Calculated properties

At the DD-PBE0 on HSE06 geometries level, interstitial fluorine ($\mathrm{F_{i}}$) in monoclinic InGaZnO$_{4}$ (P2/m) (Ga and Zn ordered in rows, charge 0, spin 1/2, about Cs symmetry, nucleus: Zn with 4 O at 1.96 to 1.99 Å, 3.53 Å from the atom with the most spin, mean of 2 alike) (remark: the isotropic part lacks core polarization) shows a ⁶⁷Zn isotropic hyperfine interaction A$_{iso}$ of -8.22 MHz and a ⁶⁷Zn dipolar hyperfine coupling T (A∥ = a$_{iso}$ + 2T) of 0.83 MHz. According to harmonic transition-state theory on optB88-vdW//rev-vdW-DF2, SiBrN(CH$_{3}$)$_{2}$(ads) → N(CH$_{3}$)$_{2}$(ads) + SiBr(ads) on Si-terminated t-MoSi$_{2}$(112) (remark: the same calculation in rev-vdW-DF2 missed its lab check on barriers) has a log10 of the forward rate constant in s⁻¹ at 200 °C of 11.7, a log10 of the forward rate constant in s⁻¹ at 300 °C of 11.9 and a log10 of the forward rate constant in s⁻¹ at 400 °C of 12.1. According to optB88-vdW//rev-vdW-DF2, Ti(NH)I4* → TiI4* + NH* on N/Ti-terminated TiN(100) (remark: this method puts whole depositions too far uphill; an adsorbed state has a lower form, perhaps behind a barrier) has a surface reaction energy ΔE, each adsorbate in its own cell of 2.16 eV. According to r²SCAN ΔSCF, a defect pair of a magnesium-for-silicon substitution and a sulfur-for-oxygen substitution ($\mathrm{Mg_{Si}}$–$\mathrm{S_{O}}$) in quartz (SiO$_{2}$) (P3$_{2}$21) (charge +2, atom: O with 1 S at 1.60 Å and 1 Si at 1.72 Å, 1.5 Å from the defect) (remark: such values missed their lab check) has an O 1s core-electron binding energy shift (ΔCEBE) relative to the pristine lattice of 2.75 eV, an initial-state component of the oxygen 1s XPS chemical shift, referenced to the defect-free host of 3.50 eV and a core-hole screening component of the oxygen 1s XPS chemical shift vs. the defect-free crystal of -0.75 eV. According to r²SCAN+rVV10, MoO2Cl2 adsorbed on a full inhibitor layer of butanal (bound by butanal + H* → C4H9O*; 3.0 per nm²) on hydroxylated m-ZrO$_{2}$(-111) with 4.5 bridging OH/nm² (slab cell with a surface area of 1.33 nm²) (remark: it binds more strongly between the inhibitors) has a nearest-neighbor distance from the molecule's Mo to inhibitor O of 2.52 Å, a minimum interatomic distance between O of the adsorbed molecule and Zr of the substrate surface of 2.19 Å, a minimum interatomic distance between Mo of the adsorbed molecule and O of the substrate surface of 1.91 Å, a vertical position of the precursor's Mo atom relative to the topmost non-hydrogen atom of the unperturbed layer, positive above of -2.6 Å and a Bader charge of the adsorbate of -0.34 e. At the ωB97M-V//ωB97X-D3(BJ) level, the gas-phase dissociation WO2Et2⁻ → W(O)Et2⁻ (rearranged) + O (remark: not checked against measurements) shows an energy of dissociation at 0 K of 6.55 eV. According to PBEsol, a defect pair of a silicon-for-indium substitution and an indium monovacancy ($\mathrm{Si_{In}}$–$\mathrm{V_{In}}$) in zincblende InP (in the most stable geometry along its diffusion pathway) (remark: the same calculation in r2SCAN missed its lab check) has a min eig(P$_{ij}$), elastic dipole tensor, q = -2, E$_{F}$ − E$_{VBM}$ = 0 (positive for expansion) of -19.1 eV, a middle principal elastic dipole moment at charge -2, Fermi level at VBM (sign convention: positive expands the crystal) of -18.6 eV and an elastic dipole tensor, max. principal value (q = -2, E$_{F}$ at VBM, > 0 for expansion) of -15.8 eV. At the ωB97M-V//ωB97X-D3(BJ) level, the gas-phase dissociation Ir(allyl)(CO)3⁻ (rearranged) → Ir(allyl)(CO)2⁻ + CO (remark: not checked against measurements) shows an energy of dissociation at 0 K of 0.85 eV.